Computed values

RaLuCuSe3 [Cmcm] was studied in DFT (r2SCAN), where its reaction energy ΔE_rxn for decomposition releasing Se(s) equals 1.24 eV per Se atom and its first-step mass loss due to Se release equals 5.6 %.
BaHfSe3 [Cmc21] was studied in r2SCAN+rVV10 (remark: the crystal is unstable), where its reaction energy ΔE_rxn for decomposition releasing Se(s) equals 1.70 eV per Se atom.
Within r2SCAN+rVV10, CsLuSe2 [P63/mmc] is found to have a reaction energy ΔE_rxn for decomposition releasing Se(s) of 3.93 eV per Se atom and a first-step mass loss due to Se release of 22.6 %.
Within DFT (r2SCAN), LaCuSe2 [P21/c] is found to have a reaction energy ΔE_rxn for decomposition releasing Se(s) of 0.61 eV per Se atom and a first-step mass loss due to Se release of 11.0 %.
chalcopyrite copper aluminum diselenide was studied in DFT (r2SCAN), where its reaction energy ΔE_rxn for decomposition releasing Se(s) equals 1.02 eV per Se atom and its first-step mass loss due to Se release equals 12.7 %.
CsNaSe [P4/nmm] was studied in r2SCAN+rVV10, where its reaction energy ΔE_rxn for decomposition releasing Se(s) equals 4.02 eV per Se atom and its first-step mass loss due to Se release equals 33.6 %.